Within DFT-r2SCAN, Cd3Sn (#221) is found to have a min. optical phonon freq. at Γ (imag. as negative) of 43.45 cm^-1.
Cs2PdF3Cl (#38) was studied in DFT-PBEsol, where its min. optical phonon freq. at Γ (imag. as negative) equals 50.88 cm^-1, its direction-averaged optical dielectric constant equals 2.597 and its zero-frequency electronic refractive index (directional average) equals 1.611.
CoNi2Ga (#123) (uniaxially strained by -1% along [001]) was studied in DFT-PBEsol, where its min. optical phonon freq. at Γ (imag. as negative) equals 167.6 cm^-1.
Within DFT-HSE06, Mg6HgS6Se (R3m) is found to have a min. optical phonon freq. at Γ (imag. as negative) of 24.96 cm^-1.
Within HSEsol, SrMgAg2Si2 (#164) is found to have a min. optical phonon freq. at Γ (imag. as negative) of 71.36 cm^-1.
TaCu2Al (#123) was studied in DFT-r2SCAN, where its min. optical phonon freq. at Γ (imag. as negative) equals 135.2 cm^-1.
Ti3Pt4 (#139) (uniaxially strained by +1.6% along [100]) was studied in DFT-r2SCAN, where its min. optical phonon freq. at Γ (imag. as negative) equals 61.91 cm^-1.
Within PET-OMat-S (machine-learned potential), TiIr2Ga (#123) is found to have a min. optical phonon freq. at Γ (imag. as negative) of 56.18 cm^-1.
Within DFT-PBEsol, Ca4AsSbO (#107) ((100) biaxial strain, ε_∥ = +1.6%, ε_⊥ = 0) is found to have a min. optical phonon freq. at Γ (imag. as negative) of 84.39 cm^-1.
Ca3PBr3 (Pm-3m) (-1% uniaxial strain along [001]) was studied in DFT (LDA), where its min. optical phonon freq. at Γ (imag. as negative) equals 33.48 cm^-1.
Mg3Ga (Pm-3m) was studied in optPBE-vdW, where its min. optical phonon freq. at Γ (imag. as negative) equals 126.3 cm^-1.
Within DFT-HSE06, Cs4BaSr3Bi4 (#121) ((001) biaxial strain, ε_∥ = +1.6%, ε_⊥ = 0) is found to have a min. optical phonon freq. at Γ (imag. as negative) of 21.49 cm^-1.